Formula & Case & Theory & Remark & Result \\
\hline
amorphous InGaZnO4 (cooled at 270 K/ps) & O atom (of a hydroxyl; neighbours In at 2.14 Å (which has 6 O), In at 2.45 Å (6 O); H at 0.970 Å; 0.97 Å from the defect) at interstitial H (charge -1; as a hydroxyl; nearest metals Zn at 2.5 Å, In at 2.7 Å, Ga at 2.9 Å, In at 3.0 Å and In at 3.0 Å) & r2SCAN ΔSCF & a learned potential made the glass; it may ionize in a larger cell; metals trap two of the electrons, and in HSE06 such forms are almost never as stable as charge +1; without the cell's charged background, about 0.2 eV higher per unit of positive charge & O 1s BE shift vs. mean O BE of the defect-free film 0.49 eV \\
amorphous In-Ga-Zn oxide (In:Ga:Zn = 3:1:2) & O atom (neighbours Ga at 1.87 Å (which has 4 O), In at 2.21 Å (5 O), In at 2.34 Å (5 O), In at 2.52 Å (6 O); 2.53 Å from the defect) at an O vacancy holding one H (charge +1; as H on metal; the missing O was bonded to 2 In, 1 Ga and 1 Zn; nearest metals Zn at 2.0 Å, In at 2.1 Å, Ga at 2.3 Å, In at 2.5 Å and Zn at 3.2 Å) & r2SCAN ΔSCF & not checked against measurements; a learned potential made the glass; without the cell's charged background, about 0.2 eV higher per unit of positive charge & O 1s BE shift vs. mean O BE of the defect-free film 0.40 eV \\
HfO$_{2}$/SiO$_{2}$ gate stack on Si$_{0.75}$Ge$_{0.25}$(001) biaxially strained to Si & O atom (bonded to 2 Si at 1.61 to 1.63 Å with an angle of 147°; 2.6 Å into the amorphous SiO2 from the Si0.75Ge0.25/SiO2 interface at the channel's lower face) in a stack & HSE06 ΔSCF & atoms' shifts narrowly missed their lab check; one small model of the interface; the alloy is an ordered stand-in & O 1s photoelectron peak shift in binding energy, zeroed at the mean line within the amorphous SiO$_{2}$ film on the channel's upper side 0.02 eV \\
orthorhombic HfO$_{2}$(100)/amorphous SiO$_{2}$ stack & O atom (bonded to 2 Si at 1.58 to 1.82 Å with an angle of 89°; 2.4 Å from the defect's centre; 2.3 Å into the amorphous SiO2 from the interface) at interstitial O (charge -2; 4.1 Å into the amorphous SiO2 from the interface) in a stack & PBEsol ΔSCF on HSE06 geometries & atoms' shifts narrowly missed their lab check; one small model of the interface; atoms move off their sites; not converged with the cell's size & defect-induced shift in the O 1s binding energy of the same atom -3.01 eV; O 1s core-level shift in the initial-state approximation, with respect to the same atom in the absence of the defect -2.47 eV \\
a-Al$_{2}$O$_{3}$/a-InGaZnO$_{4}$ stack & O atom (bonded to 3 Al at 1.73 to 1.93 Å; 2.2 Å from the defect's centre; 2.3 Å into the amorphous Al2O3 from the interface) at an O vacancy (charge +2; 0.4 Å into the amorphous Al2O3 from the interface) in a stack & PBEsol ΔSCF on HSE06 geometries & atoms' shifts narrowly missed their lab check; one small model of the interface; includes a wider rearrangement of the stack; atoms move off their sites; the band offset between the layers probably has the wrong sign & O 1s binding energy shift relative to the average inside the defect-free amorphous InGaZnO$_{4}$ 1.12 eV; initial-state contribution to the O 1s core-level shift relative to the mean line position inside defect-free amorphous InGaZnO$_{4}$ -0.16 eV; final-state contribution to the O 1s core-level shift relative to the mean line inside defect-free amorphous InGaZnO$_{4}$ 1.28 eV \\
α-cristobalite SiO2(101) with 4.9 single silanols per nm² & O atom (in Cl3H2HfO3Ti; bonded to H, Hf and Ti) of the adsorbed product of the step Hf-O-H* + TiCl4 → Hf-O-TiCl3* + HCl (earlier: HfCl4 binds at O-H and loses Cl as HCl, then H2O replaces the grafted group's Cl with OH, releasing HCl (three times)), coverage 0.61 per nm² & HSE06 ΔSCF on r2SCAN+rVV10 geometries & not checked against measurements; the product may have lower forms & O 1s BE shift from O with 2 bonded H neighbors in H$_{2}$O vapor -1.61 eV \\
amorphous In-Ga-Zn oxide (In:Ga:Zn = 4:2:3) & O atom (neighbours Ga at 1.82 Å (which has 4 O), Zn at 2.06 Å (4 O), Zn at 2.06 Å (4 O), In at 2.33 Å (5 O); 3.4 Å from the defect) at an O vacancy holding one H (charge +1; as H on metal; the missing O was bonded to 3 In; nearest metals In at 2.0 Å, In at 2.5 Å, Zn at 2.8 Å, In at 2.9 Å and In at 3.3 Å) & LAK ΔSCF on r2SCAN geometries & not checked against measurements; a learned potential made the glass; without the cell's charged background, about 0.2 eV higher per unit of positive charge & O 1s BE shift vs. mean O BE of the defect-free film 0.72 eV \\
non-crystalline In-Zn oxide of metal composition In:Zn = 1:1 & O atom (neighbours In at 2.05 Å (which has 5 O), In at 2.09 Å (5 O), In at 2.17 Å (6 O); 2.53 Å from the defect) at an O vacancy holding one H (charge +1; as H on metal; the missing O was bonded to 4 In; nearest metals In at 2.1 Å, In at 2.2 Å, In at 2.2 Å, In at 2.4 Å and Zn at 3.5 Å) & HSE06 ΔSCF on r2SCAN geometries & not checked against measurements; a learned potential made the glass; without the cell's charged background, about 0.2 eV higher per unit of positive charge & O 1s BE shift vs. mean O BE of the defect-free film -0.02 eV \\
non-crystalline Ga-Zn oxide of metal composition Ga:Zn = 1:1 & O atom (neighbours Ga at 1.83 Å (which has 5 O), Ga at 1.88 Å (5 O), Zn at 1.93 Å (5 O); 3.88 Å from the defect) at interstitial H (charge -1; as H on metal; nearest metals Zn at 1.6 Å, Ga at 2.2 Å, Ga at 2.4 Å, Ga at 2.9 Å and Ga at 3.0 Å) & LAK ΔSCF on r2SCAN geometries & not checked against measurements; a learned potential made the glass; usually not the lowest form at this charge; without the cell's charged background, about 0.2 eV higher per unit of positive charge & O 1s BE shift vs. mean O BE of the defect-free film -0.90 eV \\
amorphous multicomponent oxide with In, Ga and Zn cations in a mole ratio of 2:3:1 & O atom (neighbours Zn at 1.97 Å (which has 4 O), Zn at 2.05 Å (6 O), In at 2.08 Å (6 O), In at 2.09 Å (5 O)), pristine, quenched model 1 & r2SCAN ΔSCF & not checked against measurements; a learned potential made the glass & O 1s BE shift vs. mean O BE of the defect-free film -0.54 eV \\
non-crystalline In-Ga oxide of metal composition In:Ga = 3:1 & O atom (neighbours In at 2.14 Å (which has 5 O), In at 2.18 Å (6 O), In at 2.29 Å (4 O), In at 2.34 Å (6 O); 2.76 Å from the defect) at an O vacancy (charge 0; the missing O was bonded to 3 In; nearest metals In at 1.7 Å, In at 2.0 Å, In at 2.1 Å, In at 3.7 Å and In at 3.7 Å) & HSE06 ΔSCF on r2SCAN geometries & not checked against measurements; a learned potential made the glass; the structure isn't a minimum in HSE06; it may ionize in a larger cell & O 1s BE shift vs. mean O BE of the defect-free film -0.08 eV \\
a-Al$_{2}$O$_{3}$/a-InGaZn$_{4}$O$_{7}$ stack & O atom (bonded to 1 H at 0.97 Å and 2 Al at 1.87 to 1.88 Å; bonded to the added H; 2.7 Å into the amorphous Al2O3 from the interface) at an O vacancy with added 2 H (charge +4; 1.6 Å into the amorphous Al2O3 from the interface) in a stack & PBEsol ΔSCF on HSE06 geometries & atoms' shifts narrowly missed their lab check; one small model of the interface; includes a wider rearrangement of the stack; atoms move off their sites; the passivant doesn't stay bonded at the defect & defect-induced shift in the O 1s binding energy of the same atom 2.67 eV; O 1s core-level shift in the initial-state approximation, with respect to the same atom in the absence of the defect 2.08 eV; final-state (screening) contribution to the O 1s binding energy shift relative to the same atom in the defect-free structure 0.59 eV \\